Formula  Space group  System  Method  Remark  Isotropic ⁷³Ge hyperfine constant [MHz]  b(⁷³Ge) (hyperfine tensor with A∥ = a + 2b) [MHz]
rutile germanium(IV) oxide  -  Ni substitutional on Ge, charge -2, spin 1, about D2h symmetry, nucleus: Ge with 6 O at 1.80 to 1.93 Å, 3.43 Å from the atom with the most spin, mean of 4 alike  PBEsol on HSE06 geometries  the isotropic part lacks core polarization  -7.05  -0.12
diamond-cubic Ge  Fd-3m  As on Ge's site next to a vacancy of Ge, at the measured lattice, charge 0, spin 1/2, about Cs symmetry, nucleus: Ge with 4 Ge at 2.45 to 2.46 Å, 4.18 Å from the atom with the most spin  r²SCAN on HSE06 geometries  probably depends on the cell's size; sensitive to the k-mesh; rough, as it's sensitive to the k-mesh; the isotropic part lacks core polarization  -6.80  -2.04
zinc-blende SiGe  F-43m  interstitial F next to interstitial O, an ordered alloy, charge 0, spin 1/2, about Cs symmetry, nucleus: Ge with 4 Si at 2.40 Å, 3.83 Å from the atom with the most spin  r²SCAN on HSE06 geometries  this charge is never the stable one; sensitive to the k-mesh; the isotropic part lacks core polarization  -13.3  -2.71
α-aluminum(III) oxide  -  defect pair of a Ge substitutional on Al and a C substitutional on Al, charge -1, spin 1/2, about C3 symmetry, nucleus: Ge with 3 O at 1.89 Å and 1 C at 1.91 Å, part of the defect and with the most spin  HSE  this charge is never the stable one; the isotropic part lacks core polarization  -877  -20.6
diamond (carbon)  -  defect pair of a substitutional Ge dopant and a substitutional B dopant, charge 0, spin 1/2, about C3v symmetry, nucleus: Ge with 3 C at 1.78 Å and 1 B at 1.86 Å, part of the defect, 1.86 Å from the atom with the most spin  PBEsol on HSE06 geometries  the isotropic part lacks core polarization  -44.1  -20.0